First-principles data

Within PBEsol on r2SCAN+rVV10 geometries, a shorted capacitor of tetragonal (P4mm) PbZr0.5Ti0.5O3 (001) between Ag(001) electrodes (17 cation planes thick, ending in PbO, ordered alloy, fcc Ag strained to fit the film, single domain) (remark: not checked against measurements; an interface reacted) is found to have an out-of-plane electric field Ez inside the film (negative if antiparallel to P) of -1.0 MV/cm.
Ge–Si bond cleavage in Ge(SiH3)(OH)2-SiH3 (SiGe cluster model) by OH⁻ and N(CH3)4⁺ in aqueous solution (associative mechanism, 3 additional explicit waters, preformed etchant complex at 1 mol/L) was studied in LC-ωPBE-D3(BJ)/SMD//B3LYP-D4 (remark: this method missed its lab check; ωB97M-V's barriers for Ge and SiGe are far above those from measured etch rates), where its ΔG‡ at 25 °C (maximum rise in G from the reactants or any prior minimum) equals 78.8 kJ mol⁻¹ and its log10 of the pseudo-first-order Eyring rate constant per bond in s⁻¹ at 25 °C and 1 mol/L preassociated etchant equals -1.0.